| Crystal | Symmetry | System | Method | Result |
|---|---|---|---|---|
| tetragonal Pt₄AgLiIn₂ | P4/mmm, no. 123 | constrained to the Pt₄AgCuIn₂ lattice | DFT-PBE | density of states N(E) averaged over approximately EF ± 0.2 eV 0.296 states/eV per atom |
| tetragonal CuO | P4₂/mmc, no. 131 | - | revPBE | density of states N(E) averaged over approximately EF ± 0.2 eV 0.559 states/eV per atom; avg. Fermi velocity vF 2.949 10⁵ m/s |